Computed values

## In-Ga-O in the amorphous phase (In:Ga at. ratio 2:1), Ga atom (bonded to 4 O; 3.54 Å from the defect) at an O vacancy holding two H (charge 0; as two H on metals; the missing O was bonded to 2 In and 1 Ga; nearest metals Ga at 1.9 Å, In at 2.0 Å, In at 2.1 Å, In at 3.4 Å and In at 3.8 Å)
DFT (r2SCAN) results
remark: such values missed their lab check; a learned potential made the glass; the structure isn't a minimum in HSE06; includes a lasting rearrangement of the glass; the sign means little, as η is near 1
nuclear quadrupole coupling constant C_Q of ⁷¹Ga: -18.5 MHz
EFG asymmetry parameter η: 0.91

## diamond-cubic Ge (Fd-3m), Co on Ge's site, at the measured lattice, charge -1, spin 1, about C3v symmetry, nucleus: Ge with 4 Ge at 2.45 to 2.46 Å, 6.14 Å from the atom with the most spin, mean of 3 alike
PBEsol on HSE06 geometries results
remark: a mean over unlike nuclei or directions; sensitive to the k-mesh; the isotropic part lacks core polarization
isotropic ⁷³Ge hyperfine constant: -3.47 MHz
b(⁷³Ge) (hyperfine tensor with A∥ = a + 2b): 0.11 MHz

## OH-terminated monoclinic ZrO2(001) (7.5 bridging OH nm⁻²), band of the antisymmetric Zr-O stretch of OH bonded to two Zr (2 modes per cell) at the reacting site after the step O-H* + MoO2Cl2 → O-MoO2Cl* + HCl, 1.1 nm² cell
r2SCAN+rVV10 results
remark: the product may have lower forms; less sure, as it couples to atoms that were held
share of the assigned vibration in the band: 41 %

## In-Ga-O in the amorphous phase (In:Ga at. ratio 1:5), O atom (bonded to 1 In and 2 Ga; 1.76 Å from the defect) at interstitial H (charge +1; as a hydroxyl; nearest metals Ga at 2.3 Å, Ga at 2.5 Å, Ga at 2.7 Å, In at 2.9 Å and In at 3.1 Å)
DFT (r2SCAN) results
remark: not checked against measurements; a learned potential made the glass; without the cell's charged background, about 0.2 eV higher per unit of positive charge; with the core hole its sign may differ
initial-state O 1s core-level binding energy shift relative to the O average in the defect-free film: -0.12 eV
initial-state O 1s core-level shift (CLS) from the same atom's binding energy in the pristine structure: 0.73 eV

## amorphous SiO2 with 4.1 OH per nm², band of the symmetric Si-O stretch of OH bonded to Si (one mode per cell) at the reacting site before the step O-H* + (O)2Hf(C5H5)(NMe2)* → (O)3Hf(C5H5)* + HNMe2 (earlier: HfCp(NMe2)3 binds at O-H and loses NMe2 as HNMe2, then the grafted group loses NMe2 as HNMe2 to another O-H), 1.5 nm² cell
r2SCAN+rVV10 results
remark: not checked against measurements; one small patch, and a learned potential made the glass
absolute IR intensity A per cell (E-field perpendicular to the surface): 46 km/mol

## the gas-phase reaction Hf(MeCp)2(CH3)2 + SiH3OSiOSiH3 → Hf(Si(CH3)(OSiH3)2)(MeCp)2(CH3), second reactant: a molecular model of a twofold Si, which is a silylene; surface modeled: silica
transition-state theory with Eckart tunneling on PW6B95-D3(BJ)//ωB97X-D3(BJ) results
remark: not checked against measurements; overstated, as the saddle lies below the reactants
decadic logarithm of the reaction rate constant in cm³ per molecule per second at 100 °C in the high-pressure limit: -12.5
decadic logarithm of the reaction rate constant in cm³ per molecule per second at 200 °C in the high-pressure limit: -13.3
decadic logarithm of the reaction rate constant in cm³ per molecule per second at 300 °C in the high-pressure limit: -13.9
decadic logarithm of the reaction rate constant in cm³ per molecule per second at 400 °C in the high-pressure limit: -14.3

## InAlP2 (space group P-4m2) with 12.5% of the In atoms replaced by C (1.4×10²¹ cm⁻³), ordered alloy, periodic array of neutral dopants, at the undoped r2SCAN lattice, site symmetry m, no spin-orbit coupling
TASK on r2SCAN geometries results
remark: not checked against measurements; another form is close in energy, and other methods may prefer it; the valence band edge is ill-defined
computed mean position of the lowest impurity band in the minority spin channel within the gap above E_VBM: 0.07 eV
computed bottom of the lowest minority-spin impurity band in the gap, above the valence band edge: -0.18 eV
computed minority-spin lowest impurity band in the gap, top above the valence band maximum: 0.39 eV
occupation of the lowest in-gap minority-spin impurity band: 100 %
C character of the lowest minority spin in-gap impurity band: 2 %
site-projected weight on the neighbors of C (lowest in-gap impurity band, minority spin): 49 %

## diffusion of the interstitial F along the (112)[1-10] symmetric tilt grain boundary in C11b MoSi2
DFT (r2SCAN) results
remark: not checked against measurements; some host atoms leave their sites in the lowest form
migration energy barrier in the [1-10] direction: 1.56 eV